First-principles data

GGA-PBEsol run on Au (space group Fm-3m) (remark: doubtful: two programs disagree under PBEsol) finished: R(589 nm) = 65.79 %, RI at 589 nm = 1.032, optical constant k at λ = 589 nm = 2.817, RI at 193 nm = 1.633; vs expt.: refractive index = 0.194 (at 1000 nm, polarization of reflected light)
GGA-PBEsol run on BaSrCo4P8 (space group P4/mmm), +3% biaxial strain in the (001) plane finished: R(589 nm) = 42.34 %, RI at 589 nm = 3.054, optical constant k at λ = 589 nm = 2.179, RI at 193 nm = 2.015, optical constant k at λ = 193 nm = 1.993
HSE06+BSE run on K2LaO4Y (space group P2/m) finished: R(589 nm) = 9.985 %, RI at 589 nm = 1.924
GGA-PBEsol run on CrB-type BNb, biaxially strained by +1.5% in the (001) plane finished: R(589 nm) = 52.07 %, RI at 589 nm = 3.224, optical constant k at λ = 589 nm = 3.011, RI at 193 nm = 1.913, optical constant k at λ = 193 nm = 2.455